PBE+D3(BJ) run on Re4S5Se3 [P3m1] finished: volume = 17.6 Å³ per atom
GGA-PBE run on orthorhombic Al4 Nb1 Ti1 [#22] finished: volume = 16.8 Å³ per atom